{"formula": "MgZr3Co2", "sg": "P4/mmm", "xc": "DFT-r2SCAN", "mean Bader basin volume (Mg) [Å³]": 8.9, "mean Bader basin volume (Zr) [Å³]": 20.7, "mean Bader basin volume (Co) [Å³]": 19.9}
{"formula": "Ba2Ir3", "sg": "Cmce", "xc": "DFT-r2SCAN", "volume [Å³/atom]": 24.9}
{"formula": "CdGe5Br12", "sg": "C2/m", "xc": "r2SCAN+rVV10 shifted to the HSE06 gap", "refractive index at long wavelengths": 2.37, "electronic permittivity": 5.60, "refractive index at 589 nm": 2.51, "birefringence at long wavelengths": 0.083, "birefringence at 589 nm": 0.103, "Abbe number": 12}
{"formula": "Rb3Ti2Br9", "sg": "Cmc2_1, no. 36", "xc": "r2SCAN+U+rVV10", "electrons per atom (filled shells, Rb 4p)": 6.0, "band centre from the valence band top (filled shells, Rb 4p) [eV]": -10.48, "electrons per atom (filled shells, Ti 3d)": 2.5, "band centre from the valence band top (filled shells, Ti 3d) [eV]": -2.30, "electrons per atom (filled shells, Br 4p)": 5.5, "band centre from the valence band top (filled shells, Br 4p) [eV]": -2.63}